tetragonal SnAl4Au3Y2 (P-4m2), neutral Al on the Y site (Al_{Y}), 40-atom cell, from the pure elements
functional: MS0
remark: doubtful: it includes the strain energy of another functional's geometry
E_form: 3.59 eV

trigonal Cd4Mg2S3Se3 (P3m1), neutral vacancy on the Cd sublattice (V_{Cd}) (next to 4 Se), 48-atom cell, from the pure elements
functional: AM05
remark: doubtful: it includes the strain energy of another functional's geometry
E_form: 3.51 eV

rhombohedral Ir6Nb7 (R-3m), neutral interstitial N (N_{i}), 52-atom cell, Ir-rich
functional: MS-B86bl
remark: doubtful: it includes the strain energy of another functional's geometry
E_form: -0.19 eV

CoNi7 (P-6m2), neutral Co-on-Ni antisite (site 3 of 3), 24-atom cell, Ni-rich
functional: HSE06
remark: doubtful: it includes the strain energy of another functional's geometry
E_form: -2.40 eV

quadruple perovskite Cu3Fe4LuO12, neutral vacancy on the O sublattice (V_{O}), 40-atom cell, from the pure elements
functional: PBEsol
remark: doubtful
E_form: 2.64 eV

orthorhombic Hg3Cd4Te7 (Imm2), neutral Cd self-interstitial (Cd_{i}), 28-atom cell, from the pure elements
functional: vdW-DF3-opt1
remark: doubtful: it includes the strain energy of another functional's geometry
E_form: 0.69 eV

monoclinic CdNa6Ge2 (C2/m), neutral Na on the Cd site (Na_{Cd}), 36-atom cell, from the pure elements
functional: r²SCAN+SOC
E_form: 0.90 eV

trigonal ordered InSe0.75S0.25 (P-3m1), neutral vacancy on the Se sublattice (V_{Se}) (site 1 of 3), 48-atom cell, from the pure elements
functional: r²SCAN+D3(BJ)
E_form: 2.59 eV

TiMo5Pt2 (P-4m2), neutral H interstitial, 32-atom cell, from the pure elements
functional: PBEsol
E_form: -0.06 eV

trigonal ordered Hf0.25Zr0.75P (P3m1), neutral P self-interstitial (P_{i}), 32-atom cell, from the pure elements
functional: r²SCAN+D3(BJ)
E_form: 3.19 eV

tetragonal Ga7P2As5 (I-4m2), neutral vacancy on the P sublattice (V_{P}), 28-atom cell, from the pure elements
functional: r2SCAN
E_form: 3.38 eV

orthorhombic AuCs2As (Cmcm), neutral vacancy on the As sublattice (V_{As}), 32-atom cell, from the pure elements
functional: HSE06
remark: doubtful: it includes the strain energy of another functional's geometry
E_form: 3.07 eV